Hf3RhCo4Ir4 (space group P2/m) (on the lattice of Ti3RhCo4Ir4) was studied in DFT (PBEsol), where its density of states N(E) averaged over approximately E_F ± 0.4 eV equals 0.955 states/eV per atom.